r2SCAN predicts that HfTiRhCu3 [P4mm] has a crystal density of 10.01 g/cm³, an average nearest-neighbor distance of 2.621 Å, a lattice parameter along the a axis of 3.247 Å, a c-axis lattice parameter of 8.182 Å and an average distance from the Cu site to its first coordination shell of 2.737 Å.
r2SCAN predicts that TaNbPt4 [P-3m1] has a crystal density of 17.72 g/cm³, an average nearest-neighbor distance of 2.710 Å, a lattice parameter along the a axis of 5.200 Å, a c-axis lattice parameter of 8.437 Å and a ⟨d⟩ from the Pt site to its 6 NNs of 2.602 Å.
In experiments on C2HgN2S2 (monoclinic, C2/m), the density is 3.73 g/cm³. r2SCAN+D3(BJ) predicts that C$_2$HgN$_2$S$_2$ [Cmce, #64] has a crystal density of 3.948 g/cm³, an average nearest-neighbor distance of 1.422 Å, a lattice parameter along the a axis of 6.255 Å, a lattice parameter b of 11.87 Å, a c-axis lattice parameter of 7.177 Å and an average distance from the S site to its first coordination shell of 1.617 Å.
r2SCAN gives ZrW2HfC4 [C2/m] a crystal density of 12.50 g/cm³, an average nearest-neighbor distance of 2.218 Å, a lattice parameter along the a axis of 10.57 Å, a lattice parameter b of 3.176 Å, a c-axis lattice parameter of 5.506 Å and a conventional-cell β of 100.0 deg.
r2SCAN+D3(BJ) predicts that NbW$_2$S$_6$ [Cm, #8] has a crystal density of 6.599 g/cm³, an average nearest-neighbor distance of 2.410 Å, a lattice parameter along the a axis of 12.24 Å, a lattice parameter b of 3.231 Å, a c-axis lattice parameter of 9.613 Å and a conventional-cell β of 120.2 deg.
r2SCAN gives ordered Mg$_{0.5}$Zn$_{0.5}$Ga$_2$O$_4$ [Amm2, #38] a crystal density of 6.224 g/cm³, an average nearest-neighbor distance of 1.975 Å, a lattice parameter along the a axis of 9.649 Å, a lattice parameter b of 2.879 Å, a c-axis lattice parameter of 9.538 Å and a ⟨d⟩ from the Ga site to its 6 NNs of 2.003 Å.
r2SCAN predicts that Nb$_3$Co$_2$Al$_3$ [P$\bar{6}$2m, #189] has a crystal density of 6.444 g/cm³, an average nearest-neighbor distance of 2.606 Å, a lattice parameter along the a axis of 6.846 Å, a c-axis lattice parameter of 3.032 Å and a ⟨d⟩ from the Nb site to its 12 NNs of 2.794 Å.
PBEsol gives Li$_2$YbGdF$_8$ [I$\bar{4}$, #82] a crystal density of 5.833 g/cm³, an average nearest-neighbor distance of 1.950 Å, a lattice parameter along the a axis of 5.153 Å, a c-axis lattice parameter of 10.64 Å and a ⟨d⟩ from the Gd site to its 8 NNs of 2.299 Å.
In experiments on CuS2 (pyrite type, Pa-3), the density is 4.24 g/cm³. r2SCAN+D3(BJ) predicts that copper disulfide [R$\bar{3}$m, #166] has a crystal density of 4.424 g/cm³, an average nearest-neighbor distance of 2.324 Å, a lattice parameter along the a axis of 3.380 Å, a c-axis lattice parameter of 14.54 Å and a ⟨d⟩ from the S site to its 3 NNs of 2.324 Å.
PBEsol predicts that Ta$_6$FeC$_3$S$_6$ [C2/m, #12] has a crystal density of 10.09 g/cm³, an average nearest-neighbor distance of 2.231 Å, a lattice parameter along the a axis of 5.646 Å, a lattice parameter b of 9.772 Å, a c-axis lattice parameter of 8.387 Å and a conventional-cell β of 103.1 deg.
r2SCAN gives V$_3$Fe$_2$Pt [P3m1, #156] (remark: doubtful) a crystal density of 9.439 g/cm³, an average nearest-neighbor distance of 2.560 Å, a lattice parameter along the a axis of 2.756 Å, a c-axis lattice parameter of 12.29 Å and a ⟨d⟩ from the V site to its 12 NNs of 2.668 Å.
r2SCAN+rVV10 gives VMo2Se6 [P-31m] a crystal density of 6.469 g/cm³, an average nearest-neighbor distance of 2.493 Å, a lattice parameter along the a axis of 5.753 Å, a c-axis lattice parameter of 6.419 Å and a ⟨d⟩ from the Mo site to its 6 NNs of 2.537 Å.
r2SCAN+D3(BJ) predicts that VMo$_3$Se$_7$Te [P3m1, #156] has a crystal density of 6.714 g/cm³, an average nearest-neighbor distance of 2.535 Å, a lattice parameter along the a axis of 3.339 Å, a c-axis lattice parameter of 26.11 Å and a ⟨d⟩ from the V site to its 6 NNs of 2.491 Å.
r2SCAN gives FeIr2Al4 [P4/mmm] a crystal density of 9.141 g/cm³, an average nearest-neighbor distance of 2.503 Å, a lattice parameter along the a axis of 5.836 Å and a c-axis lattice parameter of 5.848 Å.
PBEsol gives C4H7I2NTe2 [Cc] a crystal density of 3.615 g/cm³, an average nearest-neighbor distance of 1.487 Å, a lattice parameter along the a axis of 17.41 Å, a lattice parameter b of 6.262 Å, a c-axis lattice parameter of 12.83 Å and a conventional-cell β of 130.6 deg.
PBEsol predicts that MnNi$_2$Co [I4/mmm, #139] has a crystal density of 9.035 g/cm³, an average nearest-neighbor distance of 2.445 Å, a lattice parameter along the a axis of 3.458 Å, a c-axis lattice parameter of 7.111 Å and a ⟨d⟩ from the Ni site to its 12 NNs of 2.468 Å.
r2SCAN predicts that MgZrCo$_2$ [Fm$\bar{3}$m, #225] (+1.5% biaxial strain in the (110) plane) has a crystal density of 6.625 g/cm³, an average nearest-neighbor distance of 2.646 Å, a shortest Co nearest-neighbour distance of 2.646 Å, a longest center-to-vertex distance in the Co coordination polyhedron of 2.691 Å and a relative change in the (110) interplanar spacing of -1.039 %.
r2SCAN gives Pd$_2$Ag$_3$ [R$\bar{3}$m, #166] a crystal density of 10.97 g/cm³, an average nearest-neighbor distance of 2.823 Å, a lattice parameter along the a axis of 2.846 Å, a c-axis lattice parameter of 34.72 Å and a ⟨d⟩ from the Pd site to its 12 NNs of 2.835 Å.
r2SCAN predicts that Ag3SnF7 [R3m] has a crystal density of 6.248 g/cm³, an average nearest-neighbor distance of 2.146 Å, a lattice parameter along the a axis of 7.291 Å, a c-axis lattice parameter of 9.963 Å and a ⟨d⟩ from the Sn site to its 7 NNs of 2.045 Å.
r2SCAN+D3(BJ) gives CSe2 [P42/mnm] (at 1.5 GPa) a crystal density of 3.610 g/cm³, an average nearest-neighbor distance of 1.689 Å, a shortest C nearest-neighbour distance of 1.689 Å and a longest center-to-vertex distance in the C coordination polyhedron of 1.689 Å.
r2SCAN gives Ti$_6$IrS$_2$ [P$\bar{6}$2m, #189] a crystal density of 6.599 g/cm³, an average nearest-neighbor distance of 2.554 Å, a lattice parameter along the a axis of 6.822 Å, a c-axis lattice parameter of 3.394 Å and a ⟨d⟩ from the Ir site to its 6 NNs of 2.489 Å.
r2SCAN gives ordered SnS$_{0.25}$Se$_{0.75}$ [C2/m, #12] a crystal density of 5.809 g/cm³, an average nearest-neighbor distance of 2.958 Å, a lattice parameter along the a axis of 14.00 Å, a lattice parameter b of 4.221 Å, a c-axis lattice parameter of 7.304 Å and a conventional-cell β of 99.95 deg.
PBEsol predicts that Sr$_2$CdSb$_2$ [Cmc2$_1$, #36] has a crystal density of 5.399 g/cm³, an average nearest-neighbor distance of 3.037 Å, a lattice parameter along the a axis of 4.740 Å, a lattice parameter b of 17.72 Å, a c-axis lattice parameter of 7.779 Å and a ⟨d⟩ from the Cd site to its 4 NNs of 2.919 Å.
PBEsol predicts that Fe$_2$Pd$_5$Ni$_3$ [C2/m, #12] has a crystal density of 10.56 g/cm³, an average nearest-neighbor distance of 2.562 Å, a lattice parameter along the a axis of 8.410 Å, a lattice parameter b of 3.624 Å, a c-axis lattice parameter of 8.462 Å and a conventional-cell β of 90.17 deg.
r2SCAN+rVV10 gives In$_2$CuGeO$_5$ [P3m1, #156] a crystal density of 6.732 g/cm³, an average nearest-neighbor distance of 2.126 Å, a lattice parameter along the a axis of 3.294 Å, a c-axis lattice parameter of 11.70 Å and a ⟨d⟩ from the In site to its 3 NNs of 2.062 Å.
In the lab, PbMoO4 (tetragonal 4/m, I41/a) shows a density of 6.95 g/cm³ (single crystal). HSE06 predicts that lead molybdate [I4$_1$/amd, #141] has a crystal density of 5.880 g/cm³, an average nearest-neighbor distance of 1.895 Å, a lattice parameter along the a axis of 7.750 Å, a c-axis lattice parameter of 6.904 Å and a ⟨d⟩ from the Pb site to its 8 NNs of 2.658 Å.
PBEsol predicts that MnPt2Li [Fm-3m] (remark: not the ground state) has a crystal density of 14.03 g/cm³, an average nearest-neighbor distance of 2.590 Å, a lattice parameter along the a axis of 5.982 Å and a ⟨d⟩ from the Pt site to its 8 NNs of 2.590 Å.
PBEsol predicts that Au$_3$AgSn$_3$ [Cm, #8] has a crystal density of 11.63 g/cm³, an average nearest-neighbor distance of 2.773 Å, a lattice parameter along the a axis of 13.15 Å, a lattice parameter b of 4.307 Å, a c-axis lattice parameter of 5.589 Å and a conventional-cell β of 107.9 deg.
r2SCAN predicts that Cu5Au2Al [I4/mmm] has a crystal density of 11.50 g/cm³, an average nearest-neighbor distance of 2.551 Å, a lattice parameter along the a axis of 4.306 Å, a c-axis lattice parameter of 11.50 Å and a ⟨d⟩ from the Au site to its 12 NNs of 2.766 Å.
PBEsol predicts that Cs$_2$Li$_2$RhO$_4$ [Immm, #71] has a crystal density of 5.265 g/cm³, an average nearest-neighbor distance of 2.149 Å, a lattice parameter along the a axis of 3.487 Å, a lattice parameter b of 6.134 Å, a c-axis lattice parameter of 13.17 Å and a ⟨d⟩ from the Cs site to its 8 NNs of 3.133 Å.
r2SCAN predicts that ordered PbS$_{0.5}$Se$_{0.5}$ [P4/mmm, #123] has a crystal density of 7.758 g/cm³, an average nearest-neighbor distance of 3.039 Å, a lattice parameter along the a axis of 4.301 Å, a c-axis lattice parameter of 6.079 Å and a closest interatomic contact involving lead of 3.039 Å.
r2SCAN gives Ni$_2$B$_3$ [P6$_3$/mmc, #194] a crystal density of 6.002 g/cm³, an average nearest-neighbor distance of 1.938 Å, a lattice parameter along the a axis of 2.923 Å, a c-axis lattice parameter of 11.20 Å and a ⟨d⟩ from the Ni site to its 7 NNs of 2.068 Å.